First-principles data

Task: estimate the PET-OMat-S (machine-learned potential) result for BiSbIn2S6 [Pm].
Answer: elastic Debye temperature θD 215.3 K

Q: What does DFT (LDA) give for Pb2GeSeTe2 [Imm2] (lattice fixed to that of Pb2SnSeTe2)?
A: The calculated lowest direct bandgap is 0.436 eV.